Computed values

[r2SCAN+rVV10] face-centered cubic Pb(100)/cubic CuCl(100) stack: minimum interfacial distance = 2.71 angstrom, interface dipole = -1.08 eV
[r2SCAN+rVV10] I4/mcm TiSb2(112) on Im-3m V(111): work of separation W_sep = 3.61 J/m², minimum interfacial distance = 2.61 angstrom, work function of the film minus that of the substrate = 0.546 eV
[r2SCAN+rVV10 with HSE06 band edges] cubic AuZn(100)/orthorhombic CuSbS2(001) stack (remark: this method failed a lab check: a barrier's change between two metals on one substrate): Ec − EF at the interface = 0.823 eV, EF − Ev at the interface = 0.816 eV
[r2SCAN+rVV10] cubic NiAl(110)/trigonal BaMg2P2(10-11) stack (remark: this method failed a lab check: work of separation): work of separation W_sep = 1.03 J/m²
[r2SCAN+rVV10 with HSE06 band edges] tetragonal TeO2(101)/tetragonal Ba2SnO4(001) junction: conduction-band edge of the film above that of the substrate = -0.208 eV
[r2SCAN+rVV10] body-centered cubic V(100)/layered hexagonal MgMoN2(10-12) stack: minimum interfacial distance = 1.93 angstrom, interface dipole = -0.372 eV
[DFT-r2SCAN] SnAlTi6 (P-6m2): compression modulus = 124 GPa
[r2SCAN+rVV10 with HSE06 band edges] cubic TiRu(111)/trigonal AgScSe2(10-10) stack (remark: this method failed a lab check: a barrier's change between two metals on one substrate): Ec − EF at the interface = 0.603 eV, EF − Ev at the interface = 0.748 eV